Simulation summary

According to r²SCAN+rVV10, NaAgO in No. 139 has a theoretical least direct gap of 1.74 eV. At the HSE06 level, half-Heusler ZrNiGe in F-43m shows a theoretical least direct gap of 1.42 eV and a density of 7.41 g/cm³.